First-principles data

| Compound | Symmetry | System | Functional | Remark | Electron affinity (EA) [eV] | measured |
|---|---|---|---|---|---|---|
| Ba2S3(110) slab | I41md, tetragonal | t_film = 8.6 Å | r2SCAN+D3(BJ) | - | 1.8 | - |
| delafossite silver indium oxide(11-20) slab | R-3m, rhombohedral | t_film = 6.6 Å | DFT-PBEsol | - | 4.7 | - |
| Zn3SO2(110) slab | Cmc21, orthorhombic | t_film = 10.4 Å | PBE0@PBE | - | 4.1 | - |
| ordered W0.5Mo0.5O3 | Pmc21, orthorhombic | sheet, thickness 1 layer | rVV10 | doubtful | 7.0 | - |
| corundum-type indium(III) oxide(0001) slab | R-3c, rhombohedral | t_film = 9.8 Å | DFT-PBE | - | 5.1 | In2O3 (Ia-3): electron affinity 4.45 eV |
| orthorhombic magnesium silicon nitride(010) slab | - | t_film = 9.7 Å | HSE06@PBE | - | 2.3 | - |
| rock-salt strontium sulphide(001) slab | - | t_film = 17.9 Å | HSE06@PBE | - | 1.8 | - |
| ordered Sc0.8In0.2N(110) slab | I4/mmm, tetragonal | t_film = 4.5 Å | DFT-r2SCAN | - | 2.4 | - |
| MgCdS2 | P3m1 | (11-20) surface, 8.2 Å film | DFT-HSE06 | - | 3.5 | - |
| Cu2InScO4 | P-3m1 | (11-20) surface, 8.1 Å film | DFT-HSE06 | - | 3.2 | - |
| Sn3PtSe8 | C2/m, monoclinic | sheet, 2L | PBE0@PBE | - | 4.5 | - |
| Cu2AlGaO4(11-20) slab | P-3m1, trigonal | t_film = 5.9 Å | PBE+D3(BJ) | - | 3.9 | - |
| InGaSeTe | P3m1, trigonal | sheet, thickness 1 layer | PBEsol+D3(BJ) | doubtful | 4.8 | - |
| Zn3SiGe2Cl18 | - | sheet | DFT-PBEsol | - | 5.3 | - |
| indium(III) antimonide(110) slab | - | t_film = 11.4 Å | DFT (LDA) | - | 4.2 | electron affinity 4.59 eV (single crystal, (110) face, photoelectric threshold minus gap) |
| wurtzite InP | P63mc | (10-10) surface, 10.9 Å film | DFT-PBE | - | 4.2 | InP (F-43m): electron affinity 4.35 eV |